First-principles data

crystal  symmetry  case  method  remark  result
wurtzite gallium nitride  -  Ge-F pair (Ge$_{Ga}$–F$_{i}$), charge +1, spin 1/2, about C1 symmetry, nucleus: Ge with 4 N at 1.89 to 1.91 Å, part of the defect, 4.11 Å from the atom with the most spin  PBEsol on HSE06 geometries  this charge is never the stable one; the isotropic part lacks core polarization  isotropic ⁷³Ge hyperfine coupling a 0.11 MHz; axial ⁷³Ge hyperfine coupling b (A∥ = a + 2b) -0.07 MHz
Zr(CH$_3$C(CH$_2$)CH$_3$)I3_ads → ZrI$_3$_ads + CH$_3$C(CH$_2$)CH$_3$_ads on Al-terminated D023-ZrAl$_3$(110)  -  -  optB88-vdW//rev-vdW-DF2  the same calculation in rev-vdW-DF2 missed its lab check; only an estimate, as no saddle converged  activation barrier from the adsorbed reactant 0.92 eV
the reaction Ru(acac)2(CO)2* + O* → Ru(acac)2(CO)* + CO2* on Ru(10-15) precovered with 5.9 O per nm²  -  1.69 nm² cell, acac: acetylacetonate  rev-vdW-DF2  the layer rearranges into a higher form than its reference, and a lower one may exist; the search may have missed a lower arrangement of the layer; the barrier may be too low, as DFT didn't follow the whole path; DFT didn't follow the whole path  Ru-C distance in the transition state (breaking bond) 2.67 Å; C-O distance in the transition state (forming bond) 1.21 Å; magnitude of the transition state's imaginary frequency (rigid slab) 81 cm-1; net Bader charge on the adsorbate in the transition state -0.79 e; zero-point correction to the forward barrier -0.04 eV
cubic aluminum  Fm$\bar{3}$m, No. 225  random distribution of Ag on the Al sublattice, 12.0 per 100 lattice sites  r2SCAN on PBEsol geometries  -  rough share of the projected density of states at the Fermi level (on Al) 73 %; rough share of the projected density of states at the Fermi level (on Ag) 27 %
a-InGaZnO$_4$  -  In atom (neighbours O at 2.09, 2.09, 2.11, 2.15 and 2.29 Å; nearest metal Zn at 3.10 Å; 4.93 Å from the defect) at an O vacancy holding one H (charge 0; as H on metal; the missing O was bonded to 3 In; nearest metals In at 2.0 Å, In at 2.2 Å, In at 2.3 Å, Zn at 3.1 Å and In at 3.1 Å)  HSE06 on r2SCAN geometries  not checked against measurements; a learned potential made the glass; the structure isn't a minimum in HSE06; it may ionize in a larger cell; this method's Ga and In couplings were 30 to 70% too small in two measured radicals; the isotropic part lacks core polarization; this form is never the stable one in HSE06  isotropic ¹¹⁵In hyperfine coupling 86.0 MHz; principal ¹¹⁵In hyperfine value (smallest in size) 85.0 MHz; principal ¹¹⁵In hyperfine value (middle in size) 85.0 MHz; principal ¹¹⁵In hyperfine value (largest in size) 88.0 MHz
amorphous phase of In-Ga-Zn-O with 10:1:1 cation stoichiometry  -  In atom (bonded to 5 O; 3.30 Å from the defect) at interstitial H (charge +1; as a hydroxyl; nearest metals In at 2.8 Å, In at 2.9 Å, In at 2.9 Å, In at 3.0 Å and In at 3.0 Å)  LAK on r2SCAN geometries  such values missed their lab check, which had only other elements; a learned potential made the glass; includes a lasting rearrangement of the glass  quadrupole coupling C_Q of ¹¹⁵In 211 MHz
near-surface diffusion of P deeper into Ni/Si-terminated NiSi(111)  -  axes b < a < c, 1.3 P atoms/nm², from its most stable site on the surface to that up to 2.15 Å deep  RPBE + harmonic transition-state theory on rescaled rev-vdW-DF2 geometries and vibrations  not checked against measurements; the saddle leads to a state with a displaced host atom  log10 of the rate constant in s⁻¹ (200 °C) -22.6; log10 of the rate constant in s⁻¹ (300 °C) -16.5; log10 of the rate constant in s⁻¹ (400 °C) -12.2
cyclo[CCHCHCHCH]* ⟶ cyclo[CCCHCHCH]* + H* on Ni$_2$Al$_3$(10$\bar{1}$1) with Al termination  -  -  RPBE//rev-vdW-DF2  not checked against measurements  reaction energy (each species adsorbed separately) -0.24 eV
reaction Ti(CH3)2Cp2* → Ti(cyclo[CCHCHCHCH])(CH3)2(Cp)* + H* on Si-terminated C54-TiSi2(111) precovered with 7.7 CH3 per nm²  -  1.82 nm² cell  harmonic transition-state theory on rev-vdW-DF2  this method missed its lab check on clean surfaces' barriers; the surface itself rearranges; may be too fast, as any rise to the separated fragments isn't counted  log10 of the forward rate constant in s⁻¹ (200 °C) -14.9; log10 of the forward rate constant in s⁻¹ (300 °C) -10.1; log10 of the forward rate constant in s⁻¹ (400 °C) -6.8; log10 of the reaction probability per collision from the gas (300 °C, if the layer doesn't block it) -22.9
gallium vacancy near the interface of Al$_2$O$_3$ with the As-terminated (001) surface of In$_{0.5}$Ga$_{0.5}$As  -  2.4 Å into the In0.5Ga0.5As from interface 2, the lower As-terminated (001) face of In0.5Ga0.5As against Al2O3, at a site bonded to 4 As  HISS  one site in one model; one charge is only metastable; the defect moves or rebonds away from this site; not converged with the cell's size; the same calculation in HSE06 missed its lab check  transition level above valence band of In0.5Ga0.5As (+2/+1) -0.45 eV; transition level above valence band of In0.5Ga0.5As (+1/-1) 1.04 eV; transition level above valence band of In0.5Ga0.5As (-1/-2) 1.49 eV; transition level above valence band of In0.5Ga0.5As (-1/-3) 1.24 eV
α-cristobalite SiO2(101) with 4.9 single silanols per nm²  -  reaction Sn-O-H* + Zr(NMe2)4 → Sn-O-Zr(NMe2)3* + HNMe2 (next cycle's ligand exchange; following O-H* + SnCl4 → O-SnCl3* + HCl and then O-SnCl3* + H2O → O-SnCl2(OH)* + HCl and then O-SnCl2(OH)* + H2O → O-SnCl(OH)2* + HCl and then O-SnCl(OH)2* + H2O → O-Sn(OH)3* + HCl; the grafted Sn is bonded to one O and one OH of the surface), 1.63 nm² cell  RPBE//r2SCAN+rVV10  r2SCAN+rVV10 missed its lab check on barriers; no saddle was found; the barrier from the intact adsorbed state is unknown; the starting surface has a lower form  overall barrier (largest rise from any state to a later one, desorption included) 0.59 eV
HZO  Pc, No. 7  N-W pair (N$_{O}$–W$_{Hf}$), polar orthorhombic phase, Hf and Zr in alternate (001) planes, charge -1, spin 1, on the O site with 2 Hf and 2 Zr at a mean 2.19 Å, about C1 symmetry, nucleus: W with 1 N at 2.05 Å and 6 O at 2.06 to 2.30 Å, part of the defect and with the most spin  r2SCAN on HSE06 geometries  -  net spin on the atom (in its Voronoi cell) 1.442 electrons
amorphous In-Ga oxide (In:Ga = 1:1)  -  O vacancy with one H 3.1 Å away (charge 0; as H on metal; the missing O was bonded to 1 In and 2 Ga; the metals nearest to the vacant site are Ga at 1.9 Å, Ga at 2.2 Å, In at 2.2 Å, Ga at 2.6 Å and Ga at 3.5 Å)  HSE06  not checked against measurements; a learned potential made the glass; it may ionize in a larger cell  energy relative to the mean of the two neighbouring charge states (positive if this form is never stable) 1.57 eV
HfO$_2$-covered Si(001)  -  Si atom (bonded to 1 O at 1.62 Å, 1 N at 1.84 Å and 2 Si at 2.41 to 2.44 Å; bonded to the added N; 0.8 Å into the Si from the interface) at a Si dangling bond (backed by three Si) with N in place of the Si (charge 0; 1.2 Å into the Si from the interface) in a stack  HSE06  one small model of the interface  intrinsic-atomic-orbital (IAO) charge of Si (ground state) 0.94 e
F-for-OH exchanged Si(111) (7.8 per nm²) starting from one OH on every top Si  -  1.15 nm² cell  r2SCAN+rVV10  -  number of broken back bonds in the cell 0
amorphous In-Ga oxide (In:Ga = 3:1)  -  Ga atom (bonded to 5 O; 3.61 Å from the defect) at an O vacancy (charge 0; the missing O was bonded to 3 In; nearest metals In at 1.6 Å, In at 2.2 Å, In at 2.6 Å, In at 2.8 Å and Ga at 3.0 Å)  HSE06 on r2SCAN geometries  such values missed their lab check; a learned potential made the glass  quadrupole coupling C_Q of ⁷¹Ga 23.3 MHz
F-terminated amorphous HfO$_2$ (6.7 F nm⁻²)  -  C atom (bonded to 2 H, C and Al; C-C 1.54 Å, C-Al 2.01 Å) of intact adsorbed AlEt3, coverage 0.84 per nm²  HSE06 ΔSCF on r2SCAN+rVV10 geometries  its lab check passed, but had no case like this; one small patch, and a learned potential made the glass; the surface is metastable, as it has a lower form  core-level C 1s binding energy (from the vacuum level of the adsorbate-free surface, calibrated to one measured line) 288.90 eV
cubic carbon  Fd$\bar{3}$m, No. 227  Al-vacancy complex (Al$_{C}$–V$_{C}$), charge -2, spin 1/2, about C2h symmetry, nucleus: C with 4 C at 1.53 to 1.55 Å, 2.44 Å from the atom with the most spin, mean of 4 alike  r2SCAN on HSE06 geometries  in a test radical the isotropic part was over 25% off the all-electron value  isotropic ¹³C hyperfine coupling a 10.1 MHz; axial ¹³C hyperfine coupling b (A∥ = a + 2b) 2.02 MHz
amorphous phase of In-Ga-Zn-O with 2:3:1 cation stoichiometry  -  In atom (neighbours O at 2.12, 2.13 and 2.20 Å; H at 1.93 Å; nearest metal Ga at 2.85 Å; 1.93 Å from the defect) at an O vacancy holding one H (charge 0; as H on metal; the missing O was bonded to 2 In, 1 Ga and 1 Zn; nearest metals In at 2.0 Å, Zn at 2.2 Å, Ga at 2.4 Å, In at 2.9 Å and Ga at 3.5 Å)  HSE06 on r2SCAN geometries  not checked against measurements; a learned potential made the glass; it may ionize in a larger cell; this method's Ga and In couplings were 30 to 70% too small in two measured radicals; the isotropic part lacks core polarization; this form is never the stable one in HSE06  isotropic ¹¹⁵In hyperfine coupling 812 MHz; principal ¹¹⁵In hyperfine value (smallest in size) 740 MHz; principal ¹¹⁵In hyperfine value (middle in size) 746 MHz; principal ¹¹⁵In hyperfine value (largest in size) 949 MHz
orthorhombic Hf$_{0.5}$Zr$_{0.5}$O$_2$ sandwiched between two TiN(111) electrodes with 5.6 extra O/nm²  -  O atom (bonded to 3 Ti at 2.20 to 2.27 Å and 2 Zr at 2.30 to 2.37 Å; 3.0 Å from the defect's centre; 1.4 Å outside the electrode's outer plane that the polarization points away from) at N on O's site (1.3 Å outside the electrode's outer plane that the polarization points away from) in a stack  LAK ΔSCF on r2SCAN geometries  atoms' shifts narrowly missed their lab check; one small model of the interface; the oxide has a head-to-head domain wall; the oxide's binding energies are probably too high  core-level O 1s binding energy (from the Fermi level, calibrated to one measured line) 531.39 eV
clean GaAs(001)-c(4×4)β, strained by −3.0% in its plane  -  neutral Al atom on Ga's site, 1.20 nm² cell  HSE06-D3(BJ)//r2SCAN+rVV10  r2SCAN+rVV10 missed its lab check  segregation energy from the ninth atomic layer to the third atomic layer (negative if favourable) 0.01 eV; segregation energy from the ninth atomic layer to the fifth atomic layer (negative if favourable) -0.01 eV; segregation energy from the ninth atomic layer to the seventh atomic layer (negative if favourable) 0.00 eV
(111) face of bare silver  -  ordered monolayer of the phosphonic acid C6H7O3P (R-PO(OH)2 → RPO3H* + ½ H2, R = phenyl), 3.97 molecules per nm², 2 per cell  rev-vdW-DF2  -  mean number of bonds to the surface 2.5 per molecule; mean bond length from the molecule's O to the surface's Ag 2.32 Å
reaction CoCp2(g) + 20 N2O(g) → Co(s) + 10 CO2(g) + 5 H2(g) + 20 N2(g)  -  -  RPBE//rev-vdW-DF2  this method missed its lab check, putting depositions too far uphill  electronic reaction energy -48.48 eV; reaction free energy with each gas at 1 bar (200 °C) -59.49 eV; reaction free energy with each gas at 1 bar (300 °C) -61.44 eV; reaction free energy with each gas at 1 bar (400 °C) -63.44 eV
freestanding (100)-oriented ZrO$_2$ thin film 6 cation layers thick, cut from the ferroelectric orthorhombic Pca2_1 phase  -  polar axis c, with 3 H2O taken up on each face per 26 Å² cell  HSE06 on r2SCAN+rVV10 geometries  the same calculation in r2SCAN+rVV10 missed its lab check; the bare film is only metastable  energy change from the bare film (per H2O taken up, negative if favorable) -0.899 eV